Simulation summary

Task: estimate the harmonic transition-state theory on optB88-vdW//rev-vdW-DF2 result for SiH3N(CH3)2* → SiH2N(CH3)2* + H* on CoSi2(111), Si-terminated, 1.3 iPr-amd nm⁻² precoverage (1.49 nm² cell, iPr-amd: N,N'-diisopropylacetamidinate) (remark: the same calculation in rev-vdW-DF2 missed its lab check on clean surfaces' barriers; it may split as it lands; may be too fast, as any rise to the separated fragments isn't counted).
Answer: log10 of the forward rate constant in s⁻¹ at 200 °C 6.5, log10 of the forward rate constant in s⁻¹ at 300 °C 7.6 and log10 of the forward rate constant in s⁻¹ at 400 °C 8.3